DFT results

| crystal | space group | method | bulk modulus [GPa] |
|---|---|---|---|
| MgZrRh2 | #123 | r²SCAN | 146 |